Compound & Symmetry & Functional & Mean distance from Sr to its 13 nearest neighbours [Å] \\
\hline
BaNi2Si2Sr & Imma & r2SCAN & 3.529 \\